formula	symmetry	system	functional	ΔE$_f$ [eV atom⁻¹]	measured
Cu6Sn	P3	-	r2SCAN	0.03	-
monoclinic GaRuO$_3$	C2/m, monoclinic	-	r2SCAN	-1.46	-
FeO2	I-42d	-	r2SCAN	-1.17	-
NaCuIn2Te4	I-4	-	r2SCAN+rVV10	-0.48	-
orthorhombic Mg$_2$Al$_2$O$_5$	Imma, orthorhombic	-	r2SCAN	-3.16	-
Ni2Sc2Te5	P4/mmm	-	r2SCAN+rVV10	-0.64	-
monoclinic La$_3$ScGe$_3$	C2/c, monoclinic	-	r2SCAN	-0.91	-
monoclinic CaMnZnP$_2$	P2$_1$/c, monoclinic	-	r2SCAN	-0.92	-
Ba3SrO3	P21/m	-	r2SCAN	-2.21	-
NiMn2O6	P-31m	-	r2SCAN+U+rVV10	-1.39	-
Zr2SnO6	Pbcn	-	r2SCAN+rVV10	-3.14	-
Sn3VO5	P21/c	-	r2SCAN+U+rVV10	-1.82	-
tetragonal Mn$_7$As$_3$	P4, tetragonal	-	r2SCAN+rVV10	-0.30	-
Cu2SiO3(SeO3)	P-1	-	HSE06+D3	-1.34	-
monoclinic AgZnGaSe$_3$	Cm, monoclinic	-	r2SCAN+rVV10	-0.60	-
V2Cr3Si	P4/nmm	-	r2SCAN	-0.22	-
Fe2Sc2Sb2O9	Pbam	-	r2SCAN+U+rVV10	-2.33	-
monoclinic Fe$_2$AuAs	P2$_1$/m, monoclinic	-	r2SCAN+rVV10	0.05	-
rhombohedral Zr$_4$C$_3$	R-3m, rhombohedral	-	r2SCAN	-0.83	-
monoclinic W$_3$Ge	C2/m, monoclinic	no spin	r2SCAN	0.13	-
orthorhombic Zr$_5$C$_4$Sb	Pmma, orthorhombic	no spin	r2SCAN	-0.83	-
hexagonal GaMoO$_2$	P-6m2, hexagonal	-	r2SCAN	-1.40	-
Ba3O2(O2)	P21/c	-	r2SCAN	-2.46	-
monoclinic YPtTiTe$_5$	C2/m, monoclinic	-	r2SCAN+rVV10	-0.90	-
rhombohedral HfW$_4$C$_5$	R-3m, rhombohedral	-	r2SCAN	-0.14	-
cubic Li$_2$BeF$_4$	Fd-3m, cubic	-	r2SCAN	-3.32	Li2BeF4 (R-3): formation enthalpy -544.25 kcal/mol (298 K)
monoclinic AgCu$_3$MnTeO$_6$	C2, monoclinic	-	r2SCAN+U	-0.98	-
monoclinic Nb$_2$VO$_4$	C2/m, monoclinic	-	r2SCAN+U	-2.47	-
Hf1 P1 S6 Sb1	P-1, No. 2	-	r2SCAN+rVV10	-0.78	-
hexagonal YSiB	P-6m2, hexagonal	-	r2SCAN	-0.72	-
monoclinic GaSi$_3$N$_5$	C2/m, monoclinic	-	r2SCAN	-1.04	-
Nb5GaSb2	I4/mcm	-	r2SCAN	-0.39	-